First-principles data

the RPA on formation and cohesion (on r2SCAN's orbitals) gives PaFeAl in C2/m a RPA-calculated E$_{form}$ of -0.30 eV per atom.